DFT results

We ran r2SCAN+rVV10 on Ag1 Cd2 Cl8 Tl1 in P2/m and found that its formation energy is -1.11 eV per atom.

When Co1 Ir2 Te6 in C2/m is calculated with r2SCAN meta-GGA, the formation energy is -0.27 eV per atom.

When Ga1 Mn1 Se3 in Pnma is calculated with r2SCAN meta-GGA, the formation energy is -0.72 eV per atom.

When ordered Rb1.5K0.5TlBr3 in C2/m is calculated with r2SCAN+rVV10, the formation energy is -1.62 eV per atom.